Crystal & Space group & Theory & Magnetic moment [μB per atom] \\
\hline
Li$_{7}$NbO$_{6}$ & R3, No. 146 & r²SCAN & 0.00 \\
Na$_{2}$AgAl$_{4}$Si$_{2}$ & P4/nmm, No. 129 & r²SCAN & 0.00 \\
LaZnSi & P$\bar{6}$m2, No. 187 & GGA-PBEsol & 0.00 \\
LaGa2AlN4 & P3121 & r²SCAN & 0.00 \\
ZnAl2GeN4 & I-4 & HSE & 0.00 \\
V$_{2}$ReTc & Fm$\bar{3}$m, No. 225 & r²SCAN & 0.00 \\
Ti$_{2}$VO$_{6}$ & Pmn2$_{1}$, No. 31 & r²SCAN+U & 0.00 \\
K$_{2}$TlZn$_{6}$Sc$_{3}$O$_{12}$ & C2/m, No. 12 & r²SCAN & 0.00 \\
ZnZrTe & P4/nmm & r²SCAN+rVV10 & 0.13 \\
Cu3ZnO4 & P-43n & r²SCAN+U & 0.00 \\
BaTeF$_{6}$ & P2$_{1}$/m, No. 11 & r²SCAN & 0.00 \\
RbZn$_{2}$InO$_{4}$ & R$\bar{3}$m, No. 166 & HSE & 0.00 \\
PdGe (palladium monogermanide) & Cmcm, No. 63 & r²SCAN & 0.00 \\
In$_{3}$Mo$_{4}$Se$_{8}$ & R$\bar{3}$m, No. 166 & r²SCAN & 0.00 \\
KW$_{2}$N$_{4}$ & Pmm2, No. 25 & r²SCAN & 0.00 \\
CoCuAl3 & C2/m & r²SCAN & 0.00 \\